Simulation summary

According to r2SCAN+rVV10, monoclinic Rb3K2BaBr6 (C2/m) has an interband ε2 at 0.5 eV of 0.55, an interband ε2 at 0.75 eV of 0.24, an interband ε2 at 1 eV of 0.23, an interband ε2 at 1.25 eV of 1.4, an interband ε2 at 1.5 eV of 0.91 and an interband ε2 at 2 eV of 0.26.
At the r2SCAN meta-GGA level, tetragonal Sc2HfRh5Si2 (P4/mbm) shows an interband ε2 at 0.5 eV of 41, an interband ε2 at 0.75 eV of 38, an interband ε2 at 1 eV of 25, an interband ε2 at 1.25 eV of 20, an interband ε2 at 1.5 eV of 15 and an interband ε2 at 2 eV of 13.
At the r2SCAN meta-GGA level, tetragonal Y2Ni4AuGe3 (P-4m2) shows an interband ε2 at 3 eV of 7.6 and an interband ε2 at 5 eV of 8.1.
According to r2SCAN meta-GGA, La2YS3 (I4/mmm) has an interband ε2 at 0.5 eV of 33, an interband ε2 at 0.75 eV of 10, an interband ε2 at 1 eV of 4.9, an interband ε2 at 1.25 eV of 3.2, an interband ε2 at 1.5 eV of 2.4 and an interband ε2 at 2 eV of 1.8.
According to r2SCAN meta-GGA, Mn6C2N (P-31m) has an interband ε2 at 3 eV of 14 and an interband ε2 at 5 eV of 9.1.
According to r2SCAN meta-GGA, tetragonal ZrPd9Ga2 (P4/mmm) has an interband ε2 at 0.5 eV of 45, an interband ε2 at 0.75 eV of 43, an interband ε2 at 1 eV of 36, an interband ε2 at 1.25 eV of 28, an interband ε2 at 1.5 eV of 27 and an interband ε2 at 2 eV of 35.
According to r2SCAN meta-GGA, fluorite-type copper dialuminide (Fm-3m) has an interband ε2 at 3 eV of 35 and an interband ε2 at 5 eV of 4.6.
According to r2SCAN meta-GGA, ytterbium ruthenate pyrochlore has an interband ε2 at 3 eV of 3.8 and an interband ε2 at 5 eV of 4.1.
According to r2SCAN meta-GGA, tetragonal Zr2Zn (I4/mcm) has an interband ε2 at 0.5 eV of 96, an interband ε2 at 0.75 eV of 53, an interband ε2 at 1 eV of 54, an interband ε2 at 1.25 eV of 46, an interband ε2 at 1.5 eV of 33 and an interband ε2 at 2 eV of 22.
According to r2SCAN meta-GGA, tetragonal Y2Ir4AlGe3 (P-4m2) has an interband ε2 at 0.5 eV of 45, an interband ε2 at 0.75 eV of 40, an interband ε2 at 1 eV of 36, an interband ε2 at 1.25 eV of 18, an interband ε2 at 1.5 eV of 20 and an interband ε2 at 2 eV of 15.
At the r2SCAN meta-GGA level, orthorhombic LaAsS (Pnma) shows an interband ε2 at 0.5 eV of 12, an interband ε2 at 0.75 eV of 8.9, an interband ε2 at 1 eV of 9.6, an interband ε2 at 1.25 eV of 9.8, an interband ε2 at 1.5 eV of 9.0 and an interband ε2 at 2 eV of 8.1.
According to r2SCAN meta-GGA, orthorhombic TiNiH3 (Cmcm) has an interband ε2 at 3 eV of 8.5 and an interband ε2 at 5 eV of 5.7.
According to r2SCAN meta-GGA, monoclinic La2IrSn3 (Cm) has an interband ε2 at 0.5 eV of 44, an interband ε2 at 0.75 eV of 43, an interband ε2 at 1 eV of 33, an interband ε2 at 1.25 eV of 31, an interband ε2 at 1.5 eV of 25 and an interband ε2 at 2 eV of 21.
At the r2SCAN meta-GGA level, Ba3Sn8Bi (P3m1) shows an interband ε2 at 3 eV of 13 and an interband ε2 at 5 eV of 4.5.
At the r2SCAN meta-GGA level, orthorhombic TiAlGe (Cmcm) shows an interband ε2 at 3 eV of 18 and an interband ε2 at 5 eV of 18.
According to r2SCAN meta-GGA, Ni7ZnAs2 (I4/mmm) has an interband ε2 at 0.5 eV of 74, an interband ε2 at 0.75 eV of 52, an interband ε2 at 1 eV of 49, an interband ε2 at 1.25 eV of 33, an interband ε2 at 1.5 eV of 26 and an interband ε2 at 2 eV of 18.